First-principles data

| crystal | system | method | remark | result |
|---|---|---|---|---|
| amorphous In-Ga mixed oxide with a molar In-to-Ga ratio of 3:1 | nearest metal to an H on metal at an O vacancy holding one H (charge +1) | r²SCAN | such values missed their lab check, which had only other elements; a learned potential made the glass; some sites include a lasting rearrangement of the glass | unsigned ¹¹⁵In QCC (C_Q), avg. of 5 In sites 262 MHz; min abs(C_Q) for ¹¹⁵In over 5 sites where that atom is In 120 MHz; unsigned quadrupolar coupling C_Q of the ¹¹⁵In nucleus, greatest value among 5 sites where the species is In 512 MHz; ¹¹⁵In C_Q magnitude std. dev. (1σ, 5 In sites) 148 MHz |
| amorphous In-Zn oxide (In:Zn = 1:1) | metal atom (of those within 4 Å) whose 1s level changes most at an O vacancy (charge +2) | LAK on r2SCAN geometries | such values missed their lab check, which had only other elements; a learned potential made the glass; some sites aren't minima in HSE06; some sites include a lasting rearrangement of the glass | unsigned ¹¹⁵In QCC (C_Q), avg. of 7 In sites 260 MHz; min abs(C_Q) for ¹¹⁵In over 7 sites where that atom is In 174 MHz; unsigned quadrupolar coupling C_Q of the ¹¹⁵In nucleus, greatest value among 7 sites where the species is In 393 MHz; ¹¹⁵In C_Q magnitude std. dev. (1σ, 7 In sites) 77 MHz |
| a-In–Ga–Zn–O with cation ratio In:Ga:Zn = 1:1:4 | metal atom (of those within 4 Å) whose 1s level changes most at interstitial H (charge +1) | r²SCAN | such values missed their lab check, which had only other elements; a learned potential made the glass; most sites include a lasting rearrangement of the glass | unsigned ¹¹⁵In QCC (C_Q), avg. of 4 In sites 273 MHz; min abs(C_Q) for ¹¹⁵In over 4 sites where that atom is In 218 MHz; unsigned quadrupolar coupling C_Q of the ¹¹⁵In nucleus, greatest value among 4 sites where the species is In 361 MHz; ¹¹⁵In C_Q magnitude std. dev. (1σ, 4 In sites) 64 MHz |
| a-In–Ga–Zn–O with cation ratio In:Ga:Zn = 3:2:1 | metal atom (of those within 4 Å) whose 1s level changes most at interstitial H (charge +1) | HSE06 on r2SCAN geometries | such values missed their lab check, which had only other elements; a learned potential made the glass; some sites include a lasting rearrangement of the glass | unsigned ¹¹⁵In QCC (C_Q), avg. of 4 In sites 293 MHz; min abs(C_Q) for ¹¹⁵In over 4 sites where that atom is In 112 MHz; unsigned quadrupolar coupling C_Q of the ¹¹⁵In nucleus, greatest value among 4 sites where the species is In 383 MHz; ¹¹⁵In C_Q magnitude std. dev. (1σ, 4 In sites) 125 MHz |
| low-density a-InGaZnO$_{4}$ (ρ = 5.53 g/cm³) | metal with a share of the trapped electrons at an O vacancy holding one H (charge -1; with two electrons trapped on metals) | HSE06 on r2SCAN geometries | such values missed their lab check, which had only other elements; a learned potential made the glass; some sites may ionize in a larger cell; some sites aren't minima in HSE06; some sites include a lasting rearrangement of the glass; most sites are probably less stable than at charge +1 | unsigned ¹¹⁵In QCC (C_Q), avg. of 26 In sites 354 MHz; min abs(C_Q) for ¹¹⁵In over 26 sites where that atom is In 181 MHz; unsigned quadrupolar coupling C_Q of the ¹¹⁵In nucleus, greatest value among 26 sites where the species is In 594 MHz; ¹¹⁵In C_Q magnitude std. dev. (1σ, 26 In sites) 118 MHz; unsigned ¹¹⁵In QCC (C_Q), avg. of the 10 sites with In–O CN of 3 388 MHz; unsigned ¹¹⁵In QCC (C_Q), avg. of the 11 sites with In–O CN of 4 296 MHz |
| amorphous In-Ga oxide (In:Ga = 1:1) | metal with a share of the trapped electrons at an O vacancy (charge 0) | r²SCAN | such values missed their lab check, which had only other elements; a learned potential made the glass; some sites may ionize in a larger cell; some sites aren't minima in HSE06; some sites include a lasting rearrangement of the glass | unsigned ¹¹⁵In QCC (C_Q), avg. of 17 In sites 290 MHz; min abs(C_Q) for ¹¹⁵In over 17 sites where that atom is In 164 MHz; unsigned quadrupolar coupling C_Q of the ¹¹⁵In nucleus, greatest value among 17 sites where the species is In 406 MHz; ¹¹⁵In C_Q magnitude std. dev. (1σ, 17 In sites) 64 MHz; unsigned ¹¹⁵In QCC (C_Q), avg. of the 12 sites with In–O CN of 4 289 MHz; unsigned ¹¹⁵In QCC (C_Q), avg. of the 3 sites with In–O CN of 5 274 MHz |
| a-In–Ga–Zn–O with cation ratio In:Ga:Zn = 3:1:2 | nearest metal to an H on metal at interstitial H (charge -1) | r²SCAN | such values missed their lab check, which had only other elements; a learned potential made the glass; some sites include a lasting rearrangement of the glass; most sites probably have a lower form | unsigned ¹¹⁵In QCC (C_Q), avg. of 8 In sites 356 MHz; min abs(C_Q) for ¹¹⁵In over 8 sites where that atom is In 203 MHz; unsigned quadrupolar coupling C_Q of the ¹¹⁵In nucleus, greatest value among 8 sites where the species is In 575 MHz; ¹¹⁵In C_Q magnitude std. dev. (1σ, 8 In sites) 129 MHz; size of the quadrupole coupling C_Q of ¹¹⁵In (mean over the 3 sites where it's bonded to 4 O and 1 H) 346 MHz; size of the quadrupole coupling C_Q of ¹¹⁵In (mean over the 5 sites where it's bonded to 5 O and 1 H) 362 MHz |
| a-In–Ga–Zn–O with cation ratio In:Ga:Zn = 4:2:3 | metal with a share of the trapped electrons at an O vacancy (charge 0) | r²SCAN | such values missed their lab check, which had only other elements; a learned potential made the glass; some sites may ionize in a larger cell; some sites include a lasting rearrangement of the glass | unsigned ¹¹⁵In QCC (C_Q), avg. of 21 In sites 233 MHz; min abs(C_Q) for ¹¹⁵In over 21 sites where that atom is In 85 MHz; unsigned quadrupolar coupling C_Q of the ¹¹⁵In nucleus, greatest value among 21 sites where the species is In 453 MHz; ¹¹⁵In C_Q magnitude std. dev. (1σ, 21 In sites) 92 MHz; unsigned ¹¹⁵In QCC (C_Q), avg. of the 3 sites with In–O CN of 3 308 MHz; unsigned ¹¹⁵In QCC (C_Q), avg. of the 11 sites with In–O CN of 4 251 MHz |